Calculated properties

An O atom (neighbours Ga at 1.89 Å (which has 4 O), Ga at 1.92 Å (4 O), In at 2.37 Å (6 O), In at 2.38 Å (4 O); 2.63 Å from the defect) at an O vacancy (charge +1; the missing O was bonded to 2 In and 1 Ga; nearest metals In at 2.0 Å, In at 2.1 Å, Ga at 2.3 Å, Ga at 3.5 Å and In at 3.8 Å) in InGaZnO4 (amorphous, quench rate = 270 K/ps) was studied in LAK on r2SCAN geometries (remark: a learned potential made the glass; this form is never the stable one in HSE06), where its s-projected atomic spin population (PAW sphere) equals 0.007 electrons and its p-orbital spin population in the atom's PAW sphere equals 0.053 electrons.